DFT results

- gas-phase dissociation AlHEt2⁻ → AlEt2⁻ + H: ωB97M-V//ωB97X-D3(BJ) (remark: not checked against measurements; the ion is at best metastable) dissociation energy (T = 0 K) 2.63 eV
- CF3NO⁻(g) → CF2NO⁻(g) + F(g), parent molecule: trifluoronitrosomethane: ωB97M-V//ωB97X-D3(BJ) (remark: not checked against measurements) dissociation energy (T = 0 K) 4.05 eV